Simulation summary

Crystal & Space group & Theory & Result \\
\hline
cesium silver vanadium selenide (Cs$_2$AgVSe$_4$) & Ibam & the Bethe-Salpeter equation (on r2SCAN's bands) & BSE-calculated electron–hole binding energy of the lowest-lying spin-singlet exciton 0.795 eV; energy spacing from the lowest singlet exciton (S$_1$) to the first nondark one 258 meV; exciton singlet–triplet splitting 122.6 meV \\
paraelectric LiNbO$_3$ & - & the Bethe-Salpeter equation (on r2SCAN's bands) & BSE-calculated electron–hole binding energy of the lowest-lying spin-singlet exciton 0.430 eV; exciton singlet–triplet splitting 45.4 meV; lowest bright exciton oscillator strength for optimally polarised light 0.7 per nm³; first bright exciton's total oscillator strength 0.48 per nm³; energy spacing from the lowest singlet exciton (S$_1$) to the first nondark one 157 meV; energy of the first bright exciton relative to the lowest singlet 157 meV \\
BONH$_2$ & P-1 & the Bethe-Salpeter equation (on r2SCAN's bands) & BSE-calculated electron–hole binding energy of the lowest-lying spin-singlet exciton 1.958 eV; exciton singlet–triplet splitting 212.4 meV; lowest bright exciton oscillator strength for optimally polarised light 25.5 per nm³; first bright exciton's total oscillator strength 8.51 per nm³; energy spacing from the lowest singlet exciton (S$_1$) to the first nondark one 125 meV; first bright exciton energy above S$_1$ 125 meV \\
(NH$_4$)$_2$K$_{10}$LiZn$_6$RhF$_{28}$ & P1 & the Bethe-Salpeter equation (on r2SCAN's bands) & BSE-calculated electron–hole binding energy of the lowest-lying spin-singlet exciton 4.206 eV; exciton singlet–triplet splitting 598.6 meV \\
Rb2ZnI4 & P21/m & the Bethe-Salpeter equation (on r2SCAN's bands) & BSE-calculated electron–hole binding energy of the lowest-lying spin-singlet exciton 0.849 eV; first bright exciton energy above S$_1$ 0.000 meV; energy spacing from the lowest singlet exciton (S$_1$) to the first nondark one 0.000 meV; first bright exciton's total oscillator strength 0.61 per nm³; lowest bright exciton oscillator strength for optimally polarised light 1.8 per nm³; exciton singlet–triplet splitting 243.0 meV \\
HBO & Pmmn & the Bethe-Salpeter equation (on r2SCAN's bands) & BSE-calculated electron–hole binding energy of the lowest-lying spin-singlet exciton 2.233 eV; exciton singlet–triplet splitting 825.5 meV; lowest bright exciton oscillator strength for optimally polarised light 3.0 per nm³; first bright exciton's total oscillator strength 1.01 per nm³; energy spacing from the lowest singlet exciton (S$_1$) to the first nondark one 0.000 meV; first bright exciton energy above S$_1$ 0.000 meV \\
H12B3P2N & Amm2 & the Bethe-Salpeter equation (on r2SCAN's bands) & BSE-calculated electron–hole binding energy of the lowest-lying spin-singlet exciton 0.939 eV; first bright exciton energy above S$_1$ 0.000 meV; energy spacing from the lowest singlet exciton (S$_1$) to the first nondark one 0.000 meV; exciton singlet–triplet splitting 479.2 meV \\
B$_3$N$_3$H$_2$ & P2$_1$/m & the Bethe-Salpeter equation (on r2SCAN's bands) & BSE-calculated electron–hole binding energy of the lowest-lying spin-singlet exciton 1.172 eV; first bright exciton energy above S$_1$ 109 meV; energy spacing from the lowest singlet exciton (S$_1$) to the first nondark one 109 meV; first bright exciton's total oscillator strength 8.56 per nm³; lowest bright exciton oscillator strength for optimally polarised light 25.7 per nm³; exciton singlet–triplet splitting 131.7 meV \\